DFT results

cubic Ir2Si [Fm-3m, no. 225] was studied in hybrid DFT (HSE06), where its formation energy equals -0.60 eV/atom.
Within DFT-PBEsol, Y2LaSi6 [P6/mmm] (remark: doubtful) is found to have a density of states within about 0.2 eV of the Fermi level of 0.537 states/eV per atom.
Within LDA (VWN), tetragonal Fe3N2 [I4/mmm, no. 139] (remark: not the ground state) is found to have a net magnetic moment of 0.00 μB/atom.
rhombohedral Mg2Pb2SnS5 [R3m, no. 160] was studied in optB86b-vdW (remark: doubtful: it includes the strain energy of another functional's geometry), where its formation energy equals -0.98 eV/atom.
orthorhombic FeB [Cmcm, no. 63] (+2.4% biaxial strain parallel to (001)) was studied in DFT (r2SCAN), where its longest distance from Fe to its first shell of neighbours equals 2.245 Å and its strain normal to the (001) plane equals -1.369 %.
Within DFT-PBEsol, tetragonal Sn5C4Ge [I-4, no. 82] is found to have a formation energy of 0.72 eV/atom.
CsRbNa2Ti2O6 [Amm2] was studied in DFT (LDA) (remark: doubtful), where its hole mass (harmonic mean over directions) equals 2.003 m_e.
Within rev-vdW-DF2, rhombohedral Ni3Zn3Al [R-3m, no. 166] is found to have a volume of 13.2 Å³/atom.
Within DFT (r2SCAN), In5As3SO2 [Pmm2] (+1.6% uniaxial strain along [100]) (remark: without LO-TO splitting) is found to have a highest zone-center phonon frequency of 509 cm-1.
tetragonal In4Ga3AlSb8 [P-4m2, no. 115] was studied in DFT (r2SCAN) (remark: without LO-TO splitting), where its highest zone-center phonon frequency equals 318 cm-1.
MgMnC2O6 [R-3] (-0.5% biaxial strain in the (10-10) plane) was studied in SOGGA11, where its net magnetic moment equals 0.50 μB/atom.
Within SG4, orthorhombic InGaPSb [Pmm2, no. 25] is found to have a lowest optical phonon at the zone centre (negative if imaginary) of 27.18 cm⁻¹.
Rb2CuBi [Cmcm] was studied in DFT (r2SCAN) (remark: doubtful), where its hole mass (harmonic mean over directions) equals 1.664 m_e.
monoclinic Ge3S5Se [Cm, no. 8] (+3% biaxial (001) strain at constant perpendicular cell length) was studied in r²SCAN+rVV10, where its energy relative to the unstrained cell equals 11.85 meV/atom and its mean in-plane stress, positive in tension equals 2.850 GPa.
fluorite-type HgF2 was studied in TPSSh, where its calculated band gap equals 2.13 eV.
monoclinic RbHBrI [Pm, no. 6] (with the lattice vectors of CsHBrI) was studied in hybrid DFT (HSE06), where its calculated band gap equals 4.48 eV.
Within DFT (r2SCAN), Ti3NbIn2 [P4/mmm] (at 10 GPa) is found to have a calculated band gap of 0.00 eV.
Within MS0, cubic Mg2Sc6O [Fm-3m, no. 225] is found to have a volume of 21.3 Å³/atom.
Within GFN1-xTB (tight binding), InAlPAs [Pmm2] (+1.5% uniaxial strain along [001], other dimensions held) is found to have an energy relative to the unstrained cell of 1.322 meV/atom and a uniaxial stress, positive in tension of 1.181 GPa.
CoAlSb [F-43m] was studied in DFT-PBEsol, where its formation energy equals -0.33 eV/atom.
monoclinic Pt4Si3Ge [Pm, no. 6] was studied in DFT-PBEsol, where its density of states within about 0.4 eV of the Fermi level equals 0.248 states/eV per atom, its shear modulus (Hill average) equals 69.50 GPa, its Young's modulus (Hill average) equals 185.4 GPa, its highest zone-centre vibration of the computed cell equals 397.7 cm⁻¹, its energy of mixing from PtSi and PtGe in the Pnma structure equals 4.063 meV/atom and its Poisson's ratio (Hill average) equals 0.334.
Within PET-OMAD-S (machine-learned potential), tetragonal Ba2LaNbO6 [I4/m, no. 87] (uniaxial strain ε = +0.8% along [100]) is found to have an energy relative to the unstrained cell of 0.249 meV/atom and a uniaxial stress, positive in tension of 0.640 GPa.
Within DFT (r2SCAN), tetragonal B2NP [P-4m2, no. 115] (-1% biaxial strain parallel to (001)) is found to have a lattice constant a of 2.873 Å, a lattice constant c of 4.154 Å, a density of 3.226 g/cm³, a mean distance to the nearest neighbour of 1.727 Å, a shortest distance from N to its first shell of neighbours of 1.676 Å and a longest distance from N to its first shell of neighbours of 1.676 Å.
trigonal K2Mg2Si2O7 [P-31m, no. 162] was studied in DFT (r2SCAN) (remark: without LO-TO splitting), where its highest zone-center phonon frequency equals 933 cm-1.